CH₂C(CH)NC(CH₃)NC(CH₂)CH₂ adsorbate on Ni-terminated δ-Ni₂Si(100) (lattice axes b < a < c) was studied in RPBE//rev-vdW-DF2 (remark: the same calculation in rev-vdW-DF2 missed its lab check), where its formation energy (against CH4(g), NH3(g) and H2(g)) equals 11.78 eV.
Within DFT-PBEsol, B replacing Si at the (103)[010] STGB in C11b WSi₂ (1 solute atom per 1.00 nm²) (remark: not checked against measurements) is found to have a segregation energy from a substitutional site in bulk WSi2 (negative if bound) (most stable site) of -0.27 eV.
Within ωB97X-D3(BJ), gaseous Pt(acac) (name: (acetylacetonato)platinum) is found to have a Hirshfeld charge on the Pt atom of 0.21 e, a Hirshfeld charge on the acetylacetonato ligand of -0.21 e, a Hirshfeld spin population on the Pt atom of 0.81 and a Hirshfeld spin population on the acetylacetonato ligand of 0.19.
gaseous RuF5 (name: ruthenium pentafluoride) was studied in ωB97M-V//ωB97X-D3(BJ) (remark: not checked against measurements), where its adiabatic ionization energy equals 12.34 eV and its vertical electron affinity equals 4.27 eV.
The reaction [C2H5O]* + HfCl4 → Cl* + [C2H5O]HfCl3 at a full inhibitor layer of ethanol (bound by EtOH → C2H5O* + ½ H2; 6.7 per nm²), less one molecule per cell, on bare TiN(100) (1.78 nm² cell) was studied in r2SCAN+rVV10 (remark: not checked against measurements), where its reaction energy (from the separated reactants to the separated products) equals 0.21 eV.
Si–N bond cleavage by aqueous OH⁻ in the silicon nitride cluster model SiH(OH)₂-NHSiH₃ (extra explicit waters: 3, etchant: 1 M, mechanism: associative) was studied in r2SCAN-D4/SMD//B3LYP-D4 (remark: this method missed its lab check; the change with temperature is unreliable; ωB97M-V's Si-N barriers are far below those from measured etch rates), where its log10 of the Eyring rate per bond in s⁻¹ (80 °C, 1 mol/L of etchant) equals 5.7.
Within PBEsol ΔSCF on r2SCAN+rVV10 geometries, a C atom (bonded to 2 H, C and Al; one of 2 alike) of intact adsorbed AlEt3 on bare (110) face of NiAl (1.08 nm⁻² coverage) (remark: its lab check passed, but had no case like this) is found to have a core-level C 1s binding energy (from the Fermi level, calibrated to one measured line) of 283.05 eV.
Within LAK on r2SCAN geometries, InGaZnO4 (R3m) with Tl on 11.1% of the In sites (1.4×10²¹ cm⁻³) (crystal with Ga and Zn in separate layers, periodic array of neutral dopants, at the undoped r2SCAN lattice, no spin-orbit coupling) (remark: not checked against measurements) is found to have a calculated band gap of the undoped host of 1.981 eV and a calculated gap between the doped cell's filled and empty bands (at the sampled k-points) of 1.837 eV.
water-mediated B–F bond cleavage in aqueous [B(OH)₂F–F]⁻ (3 further explicit waters, in pure water, dissociative path) was studied in ωB97M-V/SMD//B3LYP-D4 (remark: this method missed its lab check; the change with temperature is unreliable), where its Gibbs energy barrier at 80 °C (largest rise from the reactants or any minimum reached first) equals 66.8 kJ/mol, its log10 of the Eyring rate per bond in s⁻¹ (80 °C, in pure water) equals 3.0, its Gibbs energy barrier at 160 °C (largest rise from the reactants or any minimum reached first) equals 79.7 kJ/mol and its log10 of the Eyring rate per bond in s⁻¹ (160 °C, in pure water) equals 3.3.
An O atom (bonded to 1 In and 2 Zn; to 2 In and 2 Zn without the defect; 2.67 Å from the defect) at an O vacancy holding one H (charge +1; as H on metal; the missing O was bonded to 3 In and 1 Zn; nearest metals Zn at 1.7 Å, In at 2.2 Å, In at 2.5 Å, In at 2.6 Å and In at 3.4 Å) in amorphous oxide with a metal composition of In:Ga:Zn = 3:1:2 was studied in DFT (r2SCAN) (remark: not checked against measurements; a learned potential made the glass; includes a lasting rearrangement of the glass; without the cell's charged background, about 0.2 eV higher per unit of positive charge; with the core hole its sign may differ), where its initial-state O 1s binding-energy shift (relative to its element's mean in the defect-free film) equals -0.18 eV and its initial-state O 1s binding-energy shift (relative to the same atom without the defect) equals -0.26 eV.
CCHCHCHCC(ads) → CCHCCHCC(ads) + H(ads) on the Ru(101̄5) surface was studied in harmonic transition-state theory on r2SCAN+rVV10//rev-vdW-DF2 (remark: the same calculation in rev-vdW-DF2 missed its lab check on barriers; the barrier may be far too high, as the path may not begin at the reactant's lowest pose), where its log10 of the forward rate constant in s⁻¹ (200 °C) equals -0.4, its log10 of the forward rate constant in s⁻¹ (300 °C) equals 2.0, its log10 of the forward rate constant in s⁻¹ (400 °C) equals 3.7 and its log10 of the backward rate constant in s⁻¹ (300 °C, per site at unit coverages) equals 3.8.
A complex of tungsten on the indium site and a vacancy on the indium sublattice (W_In–V_In) in GaInO₄Zn (space group P2/m, no. 10) (Ga and Zn ordered in rows, charge 0, on the In site with 6 O at 2.15 to 2.21 Å and the In site with 6 O at 2.17 to 2.23 Å, atom: W with 6 O at 1.83 to 2.17 Å, part of the defect) was studied in r2SCAN ΔSCF (remark: such values missed their lab check, which had only other elements; less sure, as charge may have moved towards the hole), where its core-level W 4f binding-energy shift (relative to W on Ga's site at charge +3) equals -1.15 eV and its final-state (screening) part of the W 4f shift (relative to W on Ga's site at charge +3) equals -0.06 eV.